DFT results

HSE06 on r2SCAN geometries run on GaN (gallium(III) nitride) in P63mc, hexagonal, Ga PKA, wz, primary knock-on atom with 4 N neighbours, 192 atoms, T = 0 K, launched along [-0.52 1 -0.48 0.13], 41° off a bond, passing 0.5 Å from the Ga atom 3.2 Å downrange, one run at E_PKA = 46.9 eV (remark: not checked against measurements) finished: potential energy over the perfect crystal's (at the trajectory's highest frame) = 37.52 eV
r2SCAN molecular dynamics run on Si2N2O, recoiling N atom, sinoite structure, axes c < b < a, bonded to 3 Si, 200-atom cell at 0 K, kicked along [0.71 -0.33 1], 32° from pointing at a bonded neighbour, on a line that passes 0.9 Å from the Si atom 1.4 Å ahead, one trajectory after a recoil of 29.7 eV finished: potential energy over the perfect crystal's (at 2.78 fs) = 6.62 eV, potential energy over the perfect crystal's (at 3.93 fs) = 11.40 eV, potential energy over the perfect crystal's (at 5.16 fs) = 12.73 eV, potential energy over the perfect crystal's (at 8.13 fs) = 9.32 eV, potential energy over the perfect crystal's (at 12.14 fs) = 12.56 eV, potential energy over the perfect crystal's (at 17.37 fs) = 14.81 eV
PBEsol on r2SCAN geometries run on SiO2 (silicon dioxide), Si PKA, α-quartz structure, PKA coordinated by 4 O, 180-atom supercell, T = 0 K, recoil direction ~3° from [10-10] and 50° from the direction to a bonded neighbor, impact parameter 1.0 Å to the O atom 4.0 Å ahead, single trajectory at a PKA energy of 35.7 eV (remark: not checked against measurements) finished: potential energy over the perfect crystal's (at the trajectory's highest frame) = 24.92 eV